With hybrid DFT (HSE06), we obtain for an aluminum–zinc defect pair (Al(Ga)–Zn(Ga)) in IGZO (space group P2/m, monoclinic) (Ga and Zn ordered in rows, charge 0, spin 1/2, about Cs symmetry, nucleus: O with 1 Al at 1.84 Å and 2 Zn at 2.09 to 2.10 Å, with the most spin) a principal ¹⁷O hyperfine value (smallest in size) of 64.4 MHz, a principal ¹⁷O hyperfine value (middle in size) of 65.8 MHz, a principal ¹⁷O hyperfine value (largest in size) of -288 MHz and a core-polarization part of the isotropic ¹⁷O hyperfine coupling of 101 MHz.
Calculations on splitting of HCOOH* into HCO* and OH* on the (110) face of molybdenum with preadsorbed fluorine at 7.1 × 10¹⁴ cm⁻² (1.12 nm² surface supercell) with harmonic transition-state theory on r2SCAN+rVV10//rev-vdW-DF2 (remark: the same calculation in rev-vdW-DF2 missed its lab check on clean surfaces' barriers; the barrier may be too high, as the path starts above the reactants' lowest state; the layer rearranges into a higher form than its reference, and a lower one may exist; any barrier to entering the layer is left out) yield a log10 of the reaction probability per collision from the gas (300 °C, if the layer doesn't block it) of 0.0.
With r2SCAN+rVV10, we obtain for a freestanding HfO2 membrane with (101) faces and 8 cation layers, derived from the polar oIII polymorph (Pca2_1) (polar axis: c, cell area: 36 Å², adsorbed H2O: 3 per face, H⁺ moved from positive to negative face: 1) (remark: not checked against measurements) a spacing between cation layers 1 and 2 (counted from the polarization's positive face) of 1.696 Å, a spacing between cation layers 2 and 3 (counted from the polarization's positive face) of 1.860 Å, a spacing between cation layers 3 and 4 (counted from the polarization's positive face) of 1.813 Å, a spacing between cation layers 4 and 5 (counted from the polarization's positive face) of 1.806 Å, a spacing between cation layers 5 and 6 (counted from the polarization's positive face) of 1.813 Å and a spacing between cation layers 6 and 7 (counted from the polarization's positive face) of 1.820 Å.
With ωB97M-V//ωB97X-D3(BJ), we obtain for gaseous AlCl2(NSi2H6) (name: dichloro(disilylamido)aluminium) a vertical ionization energy of 10.12 eV.
Calculations on Al migration by the vacancy mechanism in Ti (space group P63/mmc) (on Ti's site, paired with a vacancy of Ti) with RPBE on r2SCAN geometries (remark: not checked against measurements) yield a migration barrier (within the (001) plane) of 0.87 eV, a upper bound on the migration barrier (in all three dimensions) of 1.03 eV, a top of the highest hop in which the guest moves (above the lowest guest-vacancy pair) of 0.87 eV and a solute-vacancy binding energy (positive if they attract) of 0.03 eV.
Calculations on the reaction O-H* + Si(nPr)(OMe)3 → O-Si(nPr)(OMe)2* + MeOH (first ligand exchange) on low-cristobalite SiO2(101) with 4.9 single silanol groups per square nanometre (surface cell area 1.63 nm²) with r2SCAN+rVV10 yield a H-O distance at the transition state (a bond that the reaction forms, shorter of two) of 1.21 Å, a H-O distance at the transition state (a bond that the reaction forms, longer of two) of 1.31 Å, a Si-O distance at the transition state (a bond that the reaction forms) of 1.71 Å, a O-H distance at the transition state (a bond that the reaction breaks, shorter of two) of 1.12 Å, a O-H distance at the transition state (a bond that the reaction breaks, longer of two) of 1.19 Å and a Si-O distance at the transition state (a bond that the reaction breaks) of 1.82 Å.
Calculations on a Ga atom (bonded to 4 O; to 5 O without the defect; 3.88 Å from the defect) at interstitial H (charge +1; as a hydroxyl; nearest metals In at 2.6 Å, Zn at 2.7 Å, In at 2.7 Å, Ga at 2.7 Å and In at 2.8 Å) in amorphous mixed oxide of indium, gallium and zinc in the atomic proportions 3:1:1 with HSE06 on r2SCAN geometries (remark: such values missed their lab check; a learned potential made the glass) yield a quadrupole coupling C_Q of ⁷¹Ga of 20.6 MHz.
With r2SCAN+rVV10, we obtain for Hf(NMe2)4 adsorbed on bare NiAl(110) (not dissociated, surface concentration 1.08E14 cm-2) (remark: this method missed its lab check) an adsorption energy (negative if bound) of -2.44 eV.
Calculations on a Zn atom (bonded to 5 O; to 4 O without the defect; 3.63 Å from the defect) at an O vacancy holding one H (charge -1; as H on metal; the missing O was bonded to 2 In and 2 Zn; nearest metals In at 1.6 Å, In at 1.9 Å, In at 2.5 Å, Zn at 2.5 Å and Zn at 2.8 Å) in amorphous In-Ga-Zn oxide (In:Ga:Zn = 5:1:6) with DFT (r2SCAN) (remark: such values missed their lab check; a learned potential made the glass; it may ionize in a larger cell; metals trap two of the electrons, and in HSE06 such forms are almost never as stable as charge +1; includes a lasting rearrangement of the glass; the sign means little, as η is near 1) yield a quadrupole coupling C_Q of ⁶⁷Zn of -13.1 MHz and a field-gradient asymmetry η of 0.97.
Calculations on the fourth transition state in the aqueous cleavage of the Si-N bond of Si(NH2)2(OH)-N(SiH3)2 (a cluster model of silicon nitride) by acid hydrolysis with H3O⁺ (3 further explicit waters, etchant at 1 mol/L, associative path; at this point: 3 H transfers) with ωB97M-V/SMD//B3LYP-D4 yield a Si-N Wiberg bond order (bond to the leaving group) of 0.54, an intrinsic atomic orbital charge on the central Si of 1.75 e and an intrinsic atomic orbital charge on the leaving N of -1.28 e.
Calculations on an inhibitor layer of butanal (bound by butanal → C4H8O*) on amorphous MoO3 with 4.1 OH per nm² (a model of molybdenum's native oxide) (1.46 nm² cell) with HSE06-D3(BJ)//r2SCAN+rVV10 (remark: r2SCAN+rVV10 missed its lab check on layers' densities and losses; one patch of a glass that a learned potential made; some protons have moved; this layer may not form) yield a saturation coverage (until sites run out or further molecules gain over 0.5 eV less than the first) of 4.8 molecules per nm².
With r2SCAN+rVV10, we obtain for Co(MeCp)2 adsorbed on hydroxylated α-Al2O3(0001), with 15.3 bridging OH per nm² (not dissociated, surface concentration 0.73E14 cm-2) (remark: not checked against measurements) an adsorption energy (negative if bound) of -0.81 eV.
With rev-vdW-DF2//r2SCAN+rVV10, we obtain for the reaction C2H3O2* + H2 → AcOH + H* at a full inhibitor layer of acetic acid (bound by AcOH + OH* → C2H3O2* + H2O; 5.7 per nm²) on wurtzite CoO(0001) with 5.7 bridging OH per nm² (a model of native cobalt oxide) (1.40 nm² surface unit cell) (remark: r2SCAN+rVV10 missed its lab check on layers' densities and losses; a higher saddle may lie on the way; the saddle may be that of another motion; the top comes before the co-reactant splits; this method nearly closes the oxide's gap) an activation barrier (from the adsorbed state) of 0.89 eV and a transition-state energy (relative to the separated reactants) of 0.81 eV.
Calculations on the surface reaction CCH2CH2CCCH2CHC(ads) + O(ads) → CCH2CH2CCCHCHC(ads) + OH(ads) on Ir(111) with optB88-vdW//rev-vdW-DF2 (remark: not checked against measurements) yield a reaction energy (each species adsorbed separately) of 0.27 eV.
Calculations on an O atom (neighbours Zn at 1.83 Å (which has 4 O), Zn at 1.90 Å (4 O), Zn at 1.90 Å (4 O); 3.15 Å from the defect) at an O vacancy (charge 0; the missing O was bonded to 4 Zn; nearest metals Zn at 1.4 Å, Zn at 1.9 Å, Zn at 1.9 Å, Ga at 3.3 Å and Zn at 3.5 Å) in amorphous Ga-Zn oxide (Ga:Zn = 1:5) with HSE06 on r2SCAN geometries (remark: such values missed their lab check; a learned potential made the glass) yield a quadrupole coupling C_Q of ¹⁷O of 4.74 MHz and a field-gradient asymmetry η of 0.43.
Calculations on a carbon interstitial in beta-silicon nitride (charge state -2, at the N site coordinated by 3 Si at 1.73–1.74 Å) with DFT (r2SCAN) yield a Bader charge of N (mean over 2 atoms 2.6 Å from the defect's centre) of -2.29 e, a Bader charge of N (one atom 2.7 Å from the defect's centre) of -2.31 e, a Bader charge of N (one atom 2.8 Å from the defect's centre) of -2.30 e, a Bader charge of N (one atom 3.0 Å from the defect's centre) of -2.23 e, a Bader charge of Si (one atom 3.0 Å from the defect's centre) of 3.08 e and a Bader charge of N (mean over 2 atoms 3.4 Å from the defect's centre) of -2.31 e.